Calculated properties

At the r2SCAN meta-GGA level, W6IrPt [P4/mmm] (remark: doubtful: it includes the strain energy of another functional's geometry) shows an enthalpy of formation of 0.1 eV per atom.

According to GGA-PBE, NiSi<sub>4</sub>TaTi<sub>2</sub> [Pm] has an enthalpy of formation of -0.5 eV per atom.